Simulation summary

| formula | symmetry | case | functional | remark | result | experiment |
|---|---|---|---|---|---|---|
| NaAsS2 | C2/c | - | r²SCAN | - | ρ 2.97 g/cm³; energy above the lowest-energy combination of other phases 19 meV/atom; crystal binding energy relative to isolated atoms 3.16 eV per atom | NaAsS2 (monoclinic, P21/c): density = 2.86 g/cm³ (directly measured density) |
| Lu5CdSc5SiO18 | P1 | (1-10) surface | r²SCAN | - | surface energy per unit area 1.31 J/m2 | - |
| Sn3Ge20 | Pm-3n | - | r2SCAN+rVV10 | - | ρ 4.79 g/cm³; energy above the lowest-energy combination of other phases 80 meV/atom; crystal binding energy relative to isolated atoms 3.90 eV per atom | - |
| WHgO4 | P21/c | - | r2SCAN+rVV10 | - | magnetic moment 0.00 μB/atom | - |
| LaBO3 | Pnma | element: O, temperature: 1200, vacancies: 2 | PET-MAD corrected by r2SCAN, by classical dynamics | perhaps an upper limit | log₁₀ Dtr of O (or upper bound) at 1200 K for a vacancy fraction of 2% on its sublattice (classical MD, DFT-corrected potential) -7.58 cm²/s | - |
| InSnTe3 | P21/m | - | a learned potential, on slabs that it relaxed and DFT didn't | - | weighted surface energy ⟨γ⟩ from the Wulff construction (slabs optimised with an ML potential, not with DFT) 0.31 J/m2; relative area of the predominant {hkl} family on the equilibrium crystal shape (ECS), from MLIP-optimized slabs without DFT reoptimization 45 %; flatness of the Wulff construction from slabs optimized with a machine-learned interatomic potential and not with DFT 2.14; Wulff shape elongation (MLIP-relaxed slabs, no DFT relaxation) 1.04; Wulff particle sphericity Ψ (surface slabs relaxed by a machine-learning force field, not DFT) 0.81 | - |
| Bi2ScTh2Se | P-3m1 | - | r2SCAN+rVV10 | - | bulk modulus B 80 GPa | - |
| ReScC2 | P63/mmc | (10-12) surface plane | r²SCAN | - | surface energy per unit area 2.35 J/m2 | - |